AuCdSn2 (No. 164), (10-10)-plane biaxial strain: -3%; PBEsol; volume: 24.0 Å³ per atom
Mg3Cu2O5 (No. 166); PBE; net magnetic moment: 0.20 μB per atom
Cd2SSe, sheet; r2SCAN; electron affinity: 4.29 eV
Ba8NBi4F (No. 12), under uniaxial strain of +0.5% in the [001] direction; LDA; lattice constant a: 18.91 Å; lattice constant b: 5.277 Å; lattice constant c: 10.57 Å; density: 6.455 g/cm³; mean distance to the nearest neighbour: 2.988 Å; shortest distance from Bi to its first shell of neighbours: 3.388 Å